* romarchite (stannous oxide): LDA (remark: doubtful: it includes the strain energy of another functional's geometry) E_f -1.52 eV per atom [measured: formation enthalpy = -1.48 eV/atom (tetragonal)]
* zirconium(IV) selenide, two-dimensional crystal: PBE mean 2D Young's modulus 61.57 N/m
* Ce₂GdO₃ in No. 164: WC maximum atom-resolved spin moment 6.815 μB
* Cd₂SeTe in No. 115: PET-OMat-S (machine-learned potential) relative energy E_rel (reference: R3m structure) -4.28 meV atom⁻¹